Calculated properties

[GGA-PBEsol] PtAu (space group P-6m2), (11-20) surface, 6.9 Å film: surface energy γ = 1.70 J/m^2
[GGA-PBE] HfNbC2(110) surface (space group P4/mmm), t_film = 6.9 Å: surface energy γ = 1.47 J/m^2
[GGA-PBEsol] TiIrO4(100) surface (space group Cmmm), t_film = 12.8 Å: surface energy γ = 1.45 J/m^2
[PET-OMAD-S (machine-learned potential)] gallium phosphide (GaP), (110) face, t_film = 9.6 Å: surface energy γ = 0.88 J/m^2; vs experimental value: surface energy 1.5 J/m² (single crystal, (110) face, indentation bend fracture)
[PBEsol+D3] zinc-blende ZnS(110) surface, t_film = 9.5 Å (remark: doubtful: it includes the strain energy of another functional's geometry): surface energy γ = 0.77 J/m^2
[PET-OMAD-S (machine-learned potential)] WGeSi(100) surface (space group I4mm), t_film = 9.8 Å: surface energy γ = 2.44 J/m^2
[PET-OMAD-S (machine-learned potential)] ordered Mg0.5Zn0.5S0.25Te0.75(010) surface (space group Cm), t_film = 4.3 Å: surface energy γ = 0.27 J/m^2
[GGA-PBEsol] cubic sodium bismuthide(110) surface, t_film = 10.7 Å: surface energy γ = 0.36 J/m^2
[MACE-MPA-0 (machine-learned potential)] CoPd2Ni3(010) surface (space group Amm2), t_film = 7.5 Å: surface energy γ = 1.90 J/m^2
[GGA-PBEsol] FeB-type titanium monosilicide(100) surface, t_film = 12.9 Å: surface energy γ = 2.60 J/m^2
[GGA-PBEsol] tetragonal BaFe2As2 (space group I4/mmm), (100) surface, 11.7 Å film (remark: doubtful): surface energy γ = 1.50 J/m^2
[DFT-LDA] argutite (germanium dioxide), (100) face, t_film = 4.4 Å: surface energy γ = 1.37 J/m^2
[SevenNet-l3i5 (machine-learned potential)] ordered Cd0.2Zn0.8Se(100) surface (space group I-4m2), t_film = 8.2 Å: surface energy γ = 0.33 J/m^2
[PET-MAD-S 1.6 (machine-learned potential)] NbAlMo (space group P3m1), (11-20) surface, 6.8 Å film: surface energy γ = 2.43 J/m^2
[DFT-LDA] ordered Ga0.75Al0.25N(11-20) surface (space group P3m1), t_film = 7.9 Å (remark: doubtful: it includes the strain energy of another functional's geometry): surface energy γ = 2.15 J/m^2
[GGA-PBEsol] wurtzite magnesium telluride(11-20) surface, t_film = 11.4 Å: surface energy γ = 0.34 J/m^2
[SevenNet-l3i5 (machine-learned potential)] sulfur (S) (space group Cmmm), (001) face, t_film = 7.7 Å: surface energy γ = -0.25 J/m^2
[GGA-PBEsol] tungsten (W), (110) face, t_film = 6.7 Å: surface energy γ = 3.66 J/m^2; vs experimental value: W (bcc, Im-3m): mean surface energy 2.8 J/m²
[GGA-PBEsol] hexagonal close-packed sodium(0001) surface, t_film = 9.3 Å: surface energy γ = 0.23 J/m^2; vs experimental value: Na (Im-3m): mean surface energy 0.28 J/m²
[GGA-PBEsol] rhombohedral antimony(11-20) surface (space group R-3m), t_film = 10.9 Å (remark: doubtful: it includes the strain energy of another functional's geometry): surface energy γ = 0.48 J/m^2
[PET-OMat-S (machine-learned potential)] MgHg2S3(11-20) surface (space group P3m1), t_film = 6.2 Å: surface energy γ = 0.32 J/m^2
[GGA-PBE] CoNiCu(110) surface (space group I4mm), t_film = 3.5 Å (remark: doubtful: it includes the strain energy of another functional's geometry): surface energy γ = 2.32 J/m^2
[PBE+D3(BJ)] ordered Mg0.75Cd0.25(111) surface (space group Pm-3m), t_film = 12.7 Å (remark: doubtful: it includes the strain energy of another functional's geometry): surface energy γ = 0.80 J/m^2
[PET-OMAD-S (machine-learned potential)] AuIn2Sn2(010) surface (space group Fmm2), t_film = 7.3 Å (remark: doubtful): surface energy γ = 0.46 J/m^2